Simulation summary

| Compound | System | Functional | Remark | Gibbs energy of activation at 25 °C taken as the largest increase from the reactants or any preceding minimum [kJ mol⁻¹] | Base-10 logarithm of the per-bond Eyring rate in s⁻¹ at 25 °C and an etchant concentration of 1 mol L⁻¹ |
|---|---|---|---|---|---|
| HF2⁻-mediated Al–O bond cleavage in the Al(OH)2(H2O)-OSi(OH)3 cluster model of aluminum silicate in aqueous solution | 3 further explicit waters, etchant at 1 mol/L, a path on which the metal first binds the new group | ωB97M-V/C-PCM//B3LYP-D4 | this method missed its lab check; the metal has fewer neighbors than in many solids, so may react far more easily than its film; the metal may hold too few waters; ωB97M-V's barriers on metals are below measured ones; forms with a further bridge, which can be much lower, were left out | 66.7 | 1.1 |